{"formula": "BaRhAl4Si2", "sg": "#123", "xc": "r2SCAN", "absorption of a small sphere in water (400 to 700 nm) [μm²/μm³]": 13, "absorption of a small sphere in water (700 to 1350 nm) [μm²/μm³]": 5.4}
{"formula": "Y2ScHfN4", "sg": "P2/m", "xc": "r2SCAN", "absorption of a small sphere in water (400 to 700 nm) [μm²/μm³]": 4.2, "absorption of a small sphere in water (700 to 1350 nm) [μm²/μm³]": 36}